compound  system  method  remark  initial-state Zn 1s binding-energy shift (relative to its element's mean in the defect-free film) [eV]  initial-state Zn 1s binding-energy shift (relative to the same atom without the defect) [eV]
low-density a-InGaZnO4 (ρ = 4.75 g/cm³)  Zn atom (bonded to 4 O; 3.54 Å from the defect) at an O vacancy (charge 0; the missing O was bonded to 1 In, 1 Ga and 1 Zn; nearest metals In at 1.5 Å, Zn at 1.7 Å, Ga at 2.7 Å, Zn at 2.9 Å and Zn at 3.5 Å)  r2SCAN  not checked against measurements; a learned potential made the glass; includes a lasting rearrangement of the glass; with the core hole its sign may differ  0.33  -0.20